Simulation summary

Calculations on the (100) surface of LaPdNiGe2 (P4/nmm) (4.2 Å film) with SevenNet-l3i5 (machine-learned potential) yield a surface energy σ of 0.9 J m⁻².